Calculated properties

formula & space group & system & theory & remark & result \\
\hline
polar orthorhombic (Pca21) Hf0.5Zr0.5O2 with Sc on 6.25% of the cation sites and P on 6.25% of the cation sites & - & stress-free, one quasi-random Hf14Zr14Sc2P2O64 cell & r2SCAN+rVV10 & not checked against measurements; uncertain, as one strain is very soft & Hill bulk modulus 199 GPa; Hill shear modulus 93 GPa \\
the reaction Ti(C6H6)2* → Ti(C6H6)* + C6H6* on Si/Ti-terminated Ti5Si3(0001) & - & - & RPBE//rev-vdW-DF2 & this method puts whole depositions too far uphill; the program warned about an electronic state & reaction energy (each species adsorbed separately) -1.17 eV \\
Li/Nb co-substituted GaN in the layered hexagonal phase, kept flat, with cation-site fractions of 16.7% and 16.7%, respectively & - & fully relaxed, single Ga₃₂Li₈Nb₈N₄₈ SQS & r2SCAN+rVV10 & not checked against measurements & lattice constant a 3.375 Å; lattice constant c 4.596 Å \\
amorphous HfO₂ surface with OH at an areal density of 6.7 nm⁻² & - & Cl atom (bonded to W, and to Hf of the surface) of intact adsorbed WCl6, coverage 0.84 × 10¹⁴ cm⁻² & r2SCAN+rVV10 & one small patch, and a learned potential made the glass; at best metastable, as a reacted form is lower; a bond of the surface opens & bond length Cl-W 2.48 Å; bond length Cl-Hf (to the surface) 2.98 Å; height above the adsorbate-free surface's top heavy atom -0.7 Å \\
substitutional F on the O site in amorphous In-Ga-O (In:Ga = 1:1) & - & 4-fold O site, pre-defect distances 1.82/2.01 Å to Ga and 2.16/2.20 Å to In & HSE06 & a learned potential made the glass; not checked against measurements; one site in one model & Fermi level, counted upwards from the conduction band minimum, at which the ion takes two electrons and parts into a neutral O vacancy and a distant ion (charge +1) 0.49 eV \\
molybdenum disilicide & I4/mmm & diffusion of interstitial indium & r2SCAN & - & magnetic moment of In (in the lowest state) 0 μB; relaxation volume (in the lowest state) 28.1 Å³; shortest In-Si distance (in the lowest state) 2.58 Å; shortest In-Mo distance (in the lowest state) 2.68 Å \\
Ti-O bond breaking by HCl(aq) in TiO₂ modeled as a Ti(OH)F₂-OTi(OH)₃ cluster & - & via initial addition of the incoming ligand to the metal, 1 M etchant as a preformed complex, 3 added explicit waters & ωB97M-V/SMD//B3LYP-D4 & this method missed its lab check; the vibrations don't confirm a saddle; the metal has fewer neighbors than in many solids, so may react far more easily than its film; the metal may hold too few waters; ωB97M-V's barriers on metals are below measured ones; forms with a further bridge, which can be much lower, were left out & gas-phase electronic part of the Gibbs energy barrier at 25 °C 116.9 kJ/mol; continuum solvation part of the Gibbs energy barrier at 25 °C -79.8 kJ/mol; zero-point part of the Gibbs energy barrier at 25 °C 5.0 kJ/mol; thermal enthalpy part of the Gibbs energy barrier at 25 °C -5.3 kJ/mol; entropic (-TΔS) part of the Gibbs energy barrier at 25 °C 9.8 kJ/mol \\
elementary step CH₃OH* → CH₃O* + H* on the Ru(0001) surface precovered by 3.1 Me-amd nm⁻² & - & 1.59 nm² cell, Me-amd: N,N'-dimethylacetamidinate & harmonic transition-state theory on RPBE//rev-vdW-DF2 & the reactant is unbound in this method, so this means little & log10 of the forward rate constant in s⁻¹ (200 °C) -5.7; log10 of the forward rate constant in s⁻¹ (300 °C) -2.8; log10 of the forward rate constant in s⁻¹ (400 °C) -0.8 \\
clean InAs(111)B-(2×2) surface & - & reaction Sb(CH3)3(g) → Sb(CH3)2* + CH3* (dissociative adsorption) at two atoms of one trimer (bare As and bare As), 1.92 nm² surface cell & transition-state theory on r2SCAN+rVV10 & this method missed its lab check on barriers & log10 of the rate of crossing the barrier in s⁻¹ (from the gas at 1 Torr, per free site, 400 °C) -10.4; log10 of the rate of crossing the barrier in s⁻¹ (from the gas at 1 Torr, per free site, 550 °C) -7.7; log10 of the rate of crossing the barrier in s⁻¹ (from the gas at 1 Torr, per free site, 700 °C) -5.9; log10 of the rate constant of crossing the barrier in s⁻¹ (from the adsorbed state, 400 °C) -2.8; log10 of the rate constant of crossing the barrier in s⁻¹ (from the adsorbed state, 550 °C) 0.5; log10 of the rate constant of crossing the barrier in s⁻¹ (from the adsorbed state, 700 °C) 2.7 \\
copper & Fm3̄m & adsorbed B* on the (111) facet, B adsorbed at the A-type step (close-packed, square microfacet) of unreconstructed (557), terrace width 12.4 Å, 7.6 Å of step per B, coordinated to 2 Cu at the step foot and 2 Cu at the step edge & r2SCAN+rVV10 on rescaled PBEsol geometries & not checked against measurements & energy relative to its best terrace site -1.13 eV \\
aqueous conversion of [Hg(C3H3O4)(H2O)4]⁺ (distorted trigonal bipyramidal, singlet, ligand bound by 1 carboxyl O, protonated at carboxyl O) to [Hg(C3H3O4)(H2O)3]⁺ (tetrahedral, singlet, ligand bound by 1 carboxyl O, protonated at carboxyl O) & - & balanced by liquid water; ligand, in any protonation state: malonate & LC-ωPBE-D3(BJ)/SMD//B3LYP-D4 with no outer waters & not checked against measurements & standard Gibbs energy change at 25 °C -2.7 kJ/mol \\
aqueous conversion of [Ba(H3SiO4)(H2O)8]⁺ (capped square antiprismatic, singlet, ligand bound by 1 OH, protonated at O ×2 and coordinated O) to [Ba(H3SiO4)(H2O)6]⁺ (dodecahedral, singlet, ligand bound by 1 O and 1 OH, protonated at O ×2 and coordinated O) & - & balanced by liquid water; ligand, in any protonation state: silicate & PBE0-D3(BJ)/SMD//B3LYP-D4 with no outer waters & not checked against measurements & standard Gibbs energy change at 25 °C 1.4 kJ/mol \\
Ir at the Σ13 (510)[001] symmetric tilt grain boundary in bcc Mo & - & one solute atom per 0.76 nm² & RPBE & only its sign in r2SCAN was checked against measurements & Rice-Wang change in the work of separation per solute atom (negative if embrittling) (solute at its most stable site on either fracture surface) -0.49 eV \\
Al₇BN₈ & Cm & niobium dopant on an aluminum site, alloy with ordered site occupancy, 4b crystallographic site with 4 adjacent nitrogen atoms, 1.90 Å away on average & HSE06 & the carriers may be the host's own; a charge may not be stable & lowest stable charge -2 e \\
polar orthorhombic (Pca21) ZrO₂ with Sn on 6.25% of the cation sites & - & epitaxially strained to the (001) plane of the polar phase at 0% biaxial strain, in its own lowest-energy orientation, single Zr₃₀Sn₂O₆₄ SQS & LDA & not checked against measurements & shortest edge of the pseudocubic cell 5.014 Å; middle edge of the pseudocubic cell 5.032 Å; longest edge of the pseudocubic cell 5.217 Å \\
adsorbed AlI₂ → adsorbed AlI + adsorbed I on η2-CuAl(001) with Al/Cu termination, lattice axes labelled so that b < c < a & - & - & rev-vdW-DF2 & this method missed its lab check & activation barrier from the adsorbed reactant 0.14 eV \\